Q: What does r2SCAN+rVV10 give for MnTiS4 (0 0 1) in P2/m (terminated by 2 S, with MnTi beneath)?
A: The E_surf is 0.16 J m-2.

Task: estimate the r2SCAN+rVV10 result for NiPtBi4 in P2/m.
Answer: closest Ni–Bi contact distance 2.62 angstrom and closest Pt–Bi contact distance 2.76 angstrom

Q: What does DFT (r2SCAN) give for a neutral arsenic vacancy (V_As) in CdGaAsS in R3m (under arsenic-rich conditions)?
A: The defect formation enthalpy ΔHf is 3.61 eV.

Q: What does r2SCAN+rVV10 with HSE06 band edges give for a silicon vacancy (V_Si) in Al2SiTe in I-42d (remark: further charges may be stable)?
A: The number of unpaired electrons (q = +2) is 0.00, the number of unpaired electrons (q = 0) is 0.00, the number of unpaired electrons (q = -1) is 1 and the number of unpaired electrons (q = -2) is 0.00.